Calculated properties

| formula | space group | case | theory | remark | result |
|---|---|---|---|---|---|
| In-Ga-Zn oxide (amorphous, 5:1:3 metal atomic ratio) | - | Zn atom (neighbours O at 1.94, 1.94 and 1.98 Å; H at 1.62 Å; nearest metal Zn at 2.85 Å; 1.62 Å from the defect) at an O vacancy holding one H (charge -1; as H on metal; the missing O was bonded to 2 In and 2 Zn; nearest metals In at 1.7 Å, In at 2.0 Å, Zn at 2.3 Å, Zn at 2.9 Å and Ga at 3.6 Å) | LAK ΔSCF on r2SCAN geometries | not checked against measurements; a learned potential made the glass; it may ionize in a larger cell; metals trap two of the electrons, and in HSE06 such forms are almost never as stable as charge +1; without the cell's charged background, about 0.2 eV higher per unit of positive charge | Zn 2p core-level shift (CLS) from the mean Zn binding energy in the pristine film 0.09 eV |
| zinc-blende ZnSe | F-43m | Cu on Zn's site, charge -1, atom: Zn with 4 Se at 2.42 to 2.47 Å, 4.0 Å from the defect | PBEsol ΔSCF on r2SCAN geometries | such values missed their lab check, which had only other elements | Zn 2p core-level binding energy shift from the defect-free crystal -0.38 eV |
| non-crystalline Ga-Zn oxide of metal composition Ga:Zn = 2:1 | - | Zn atom (with a share of the trapped electrons; neighbours O at 2.04, 2.05 and 2.07 Å; nearest metal Ga at 2.42 Å; 5.19 Å from the defect) at interstitial H (charge -1; as a hydroxyl; nearest metals Ga at 2.4 Å, Ga at 2.6 Å, Ga at 2.8 Å, Ga at 2.9 Å and Ga at 3.1 Å) | r2SCAN ΔSCF | not checked against measurements; a learned potential made the glass; metals trap two of the electrons; without the cell's charged background, about 0.2 eV higher per unit of positive charge | Zn 2p core-level shift (CLS) from the mean Zn binding energy in the pristine film -0.26 eV |
| amorphous InGaZnO4 (cooled at 3 K/ps) | - | Zn atom (with a share of the trapped electrons; neighbours O at 2.01, 2.07 and 2.07 Å; nearest metal Ga at 2.40 Å; 1.41 Å from the defect) at an O vacancy with one H 3.6 Å away (charge -1; as H on metal; the missing O was bonded to 2 In and 1 Zn; the metals nearest to the vacant site are Zn at 1.4 Å, Ga at 1.5 Å, In at 2.4 Å, Zn at 2.9 Å and Zn at 3.5 Å) | HSE06 ΔSCF on r2SCAN geometries | not checked against measurements; a learned potential made the glass; metals trap two of the electrons, and in HSE06 such forms are almost never as stable as charge +1; without the cell's charged background, about 0.2 eV higher per unit of positive charge | Zn 2p core-level shift (CLS) from the mean Zn binding energy in the pristine film 0.03 eV |
| non-crystalline Ga-Zn oxide of metal composition Ga:Zn = 5:1 | - | Zn atom (neighbours O at 1.92, 2.00, 2.04 and 2.12 Å; nearest metal Ga at 3.08 Å; 2.84 Å from the defect) at interstitial H (charge +1; as a hydroxyl; nearest metals Ga at 2.3 Å, Zn at 2.4 Å, Zn at 2.8 Å, Ga at 3.0 Å and Ga at 3.3 Å) | LAK ΔSCF on r2SCAN geometries | not checked against measurements; a learned potential made the glass; without the cell's charged background, about 0.2 eV higher per unit of positive charge | Zn 2p core-level shift (CLS) from the mean Zn binding energy in the pristine film 0.66 eV |
| In-Ga-Zn oxide (amorphous, 2:1:3 metal atomic ratio) | - | Zn atom (neighbours O at 1.90, 1.92 and 1.97 Å; H at 1.76 Å; nearest metal Zn at 2.87 Å; 1.76 Å from the defect) at an O vacancy holding one H (charge +1; as H on metal; the missing O was bonded to 2 In and 2 Zn; nearest metals Zn at 1.8 Å, In at 2.0 Å, In at 2.5 Å, Zn at 2.7 Å and In at 3.5 Å) | r2SCAN ΔSCF | not checked against measurements; a learned potential made the glass; without the cell's charged background, about 0.2 eV higher per unit of positive charge | Zn 2p core-level shift (CLS) from the mean Zn binding energy in the pristine film 0.31 eV |
| non-crystalline In-Zn oxide of metal composition In:Zn = 1:3 | - | metal atom (of those within 4 Å) whose 1s level changes most at an O vacancy (charge +2) | LAK ΔSCF on r2SCAN geometries | not checked against measurements; a learned potential made the glass; without the cell's charged background, about 0.2 eV higher per unit of positive charge; some sites include a lasting rearrangement of the glass | Zn 2p BE shift vs. the defect-free film's Zn mean (average of 31 Zn sites) 0.49 eV; Zn 2p binding energy minus its mean value in the defect-free film (minimum over 31 Zn sites) -0.04 eV; Zn 2p core-level binding energy shift relative to the Zn average in the defect-free film (maximum over 31 sites where the atom is Zn) 0.90 eV; mean Zn 2p core-level binding-energy shift over the 18 sites bonded to 3 O (relative to the Zn mean in the defect-free film) 0.63 eV; mean Zn 2p core-level binding-energy shift over the 13 sites bonded to 4 O (relative to the Zn mean in the defect-free film) 0.30 eV |
| amorphous In-Ga-Zn oxide (In:Ga:Zn = 1:1:2) | - | Zn atom (neighbours O at 1.92, 1.94 and 2.07 Å; H at 1.62 Å; nearest metal Zn at 2.73 Å; 1.62 Å from the defect) at an O vacancy holding one H (charge -1; as H on metal; the missing O was bonded to 1 In, 1 Ga and 2 Zn; nearest metals In at 2.0 Å, Zn at 2.0 Å, Zn at 2.1 Å, Ga at 2.2 Å and Zn at 3.4 Å) | r2SCAN ΔSCF | not checked against measurements; a learned potential made the glass; metals trap two of the electrons, and in HSE06 such forms are almost never as stable as charge +1; without the cell's charged background, about 0.2 eV higher per unit of positive charge | Zn 2p core-level shift (CLS) from the mean Zn binding energy in the pristine film 0.23 eV |